First-principles data

According to r2SCAN, an O atom (bonded to 3 In and 1 Zn; 3.39 Å from the defect) at interstitial H (charge +1; as a hydroxyl; nearest metals In at 2.5 Å, In at 2.6 Å, In at 2.6 Å, In at 2.7 Å and Ga at 2.8 Å) in non-crystalline In–Ga–Zn oxide with [In]:[Ga]:[Zn] = 4:1:1 (remark: such values missed their lab check; a learned potential made the glass) has a ¹⁷O quadrupolar coupling constant C_Q of 1.69 MHz and a quadrupole asymmetry parameter η of 0.54.
According to ωB97M-V//ωB97X-D3(BJ), the gas-phase ligand exchange SiH(N(CH3)2)3 + Al(CH3)3 → SiH(CH3)(N(CH3)2)2 + Al(N(CH3)2)(CH3)2 has an Eckart tunneling correction factor for the highest transition state at 100 °C of 1, an Eckart tunneling correction factor for the highest transition state at 200 °C of 1, an Eckart tunneling correction factor for the highest transition state at 300 °C of 1 and an Eckart tunneling correction factor for the highest transition state at 400 °C of 1.
According to LAK on r²SCAN geometries, an O atom (neighbours Ga at 1.86 Å (which has 3 O), Ga at 1.88 Å (5 O), Ga at 1.96 Å (5 O); 3.44 Å from the defect) at an O vacancy holding one H (charge 0; as H on metal; the missing O was bonded to 3 Ga and 1 Zn; nearest metals Ga at 1.6 Å, Ga at 1.9 Å, Ga at 2.0 Å, Zn at 2.6 Å and Ga at 3.5 Å) in amorphous gallium-zinc oxide (5:1 Ga:Zn) (remark: a learned potential made the glass; this form is never the stable one in HSE06) has a s-orbital spin population in the atom's PAW sphere of 0.007 electrons and a spin-up minus spin-down p occupancy of the atom's PAW sphere of 0.047 electrons.
According to harmonic transition-state theory on RPBE//rev-vdW-DF2, *AlH(CH₃)Cl → *AlH(CH₃) + *Cl on NiAl(100) (Al-terminated) has a log10(k_f/s⁻¹) at 200 °C of 11.5, a log10(k_f/s⁻¹) at 300 °C of 11.8, a log10(k_f/s⁻¹) at 400 °C of 12.0, a log10 of the site-normalized backward rate constant in s⁻¹ at unit coverages, 300 °C of 8.2 and a reactive sticking coefficient at 300 °C (log10) of 0.0.
According to r2SCAN, a Ga atom (bonded to 5 O; 3.49 Å from the defect) at interstitial H (charge -1; as a hydroxyl; nearest metals In at 2.6 Å, In at 2.8 Å, In at 2.8 Å, In at 2.8 Å and Ga at 2.8 Å) in amorphous indium-gallium oxide (2:1 In:Ga) (remark: such values missed their lab check; a learned potential made the glass; metals trap two of the electrons, and in HSE06 such forms are almost never as stable as charge +1; includes a lasting rearrangement of the glass) has a ⁷¹Ga NMR quadrupolar coupling parameter C_Q of -22.4 MHz and a quadrupole asymmetry parameter η of 0.27.
At the G0W0@ωB97X-D3(BJ)//ωB97X-D3(BJ) level, gaseous MoClBr2 (name: dibromochloromolybdenum) (remark: not checked against measurements) shows an ionisation energy of occupied level 7, counted from the highest, degenerate levels grouped of 12.2 eV, an ionisation energy of occupied level 8, counted from the highest, degenerate levels grouped of 12.3 eV, an ionisation energy of occupied level 9, counted from the highest, degenerate levels grouped of 12.8 eV, an ionisation energy of occupied level 10, counted from the highest, degenerate levels grouped of 12.9 eV, an ionisation energy of occupied level 11, counted from the highest, degenerate levels grouped of 13.0 eV and an ionisation energy of occupied level 12, counted from the highest, degenerate levels grouped of 13.2 eV.
At the RPBE//rev-vdW-DF2 level, the reaction Hf(N(CH3)2)3Cp(NH)* → Hf(N(CH3)2)2Cp(NH)* + N(CH3)2* on Hf/N-terminated HfN(100) (remark: this method puts whole depositions too far uphill) shows a reaction energy at infinite separation of the adsorbed species of -0.87 eV.
At the TASK on r²SCAN geometries level, heavily doped GaP (F-43m) with 3.12% substitution of P by O ([O] = 7.7×10²⁰ cm⁻³) (periodic array of neutral dopants, at the undoped r2SCAN lattice, no spin-orbit coupling) (remark: not checked against measurements) shows an O character at the bottom of the conduction band of 0.4 % and a difference in conduction band edge energy between spin channels (minority minus majority) of 0.041 eV.
At the r2SCAN level, an O atom (bonded to 1 In and 2 Zn; to 1 Ga and 2 Zn without the defect; 2.16 Å from the defect) at an O vacancy holding one H (charge -1; as H on metal; the missing O was bonded to 1 Ga and 3 Zn; nearest metals Ga at 1.8 Å, Zn at 2.0 Å, Zn at 2.0 Å, Zn at 2.6 Å and In at 3.3 Å) in non-crystalline In–Ga–Zn oxide with [In]:[Ga]:[Zn] = 1:3:6 (remark: not checked against measurements; a learned potential made the glass; it may ionize in a larger cell; metals trap two of the electrons, and in HSE06 such forms are almost never as stable as charge +1; without the cell's charged background, about 0.2 eV higher per unit of positive charge; with the core hole its sign may differ) shows an initial-state O 1s core-level shift (CLS) from the mean O binding energy in the defect-free film of -0.59 eV and an O 1s BE shift (initial state only, same atom, defective minus pristine) of -0.25 eV.
According to rev-vdW-DF2, Mo((CH₃)₃CN)2Cl₂* -> Mo((CH₃)₃CN)Cl₂* + (CH₃)₃CN* on Mo(110) with 11.4×10¹⁴ O cm⁻² preadsorbed (1.75 nm² cell) (remark: the layer has a lower arrangement that the search missed; the layer rearranges into a higher form than its reference, and a lower one may exist) has a stretched Mo-N bond length in the TS geometry (bond breaking) of 2.84 Å, a ν‡ (magnitude of the imaginary frequency, fixed slab) of 90 1/cm, a net adsorbate charge at the transition state from Bader analysis of -1.05 e and a change in forward activation energy on including zero-point energy of -0.02 eV.
According to r²SCAN+rVV10, the reaction O-SiCl3* + H2O2 → O-SiCl2(OOH)* + HCl (co-reactant's ligand exchange; following O-H* + SiCl4 → O-SiCl3* + HCl; the grafted Si is bonded to one O of the surface) on hydroxylated α-cristobalite SiO₂(101) (single silanols, 4.9 OH/nm²) (1.63 nm² cell) (remark: not checked against measurements) has an energy of adsorption of the unreacted species (exothermic taken as negative) of -0.71 eV, a reaction energy with reactants and products at infinite separation of -0.10 eV, a reaction energy from separated reactants to separated products at the most favorable site found of -0.37 eV, a reaction energy ΔE_r before product desorption, referenced to the separated reactants of -0.58 eV and an energy cost of releasing the product molecule from the surface into the gas phase of 0.48 eV.
According to HSE06, a Ba_Hf-Hᵢ pair in m-hafnium oxide (net spin 1 μB at charge 0 and 0 μB at charge -1, in a metastable form at charge -1) (remark: one charge is never the lowest (negative U); the host also self-traps holes; such energies were too low in their lab check) has a vertical PL energy, valence band hole captured by the defect at q = -1 of 0.17 eV and an E_opt (vertical), hole photoionization to the valence band from charge 0 of 3.00 eV.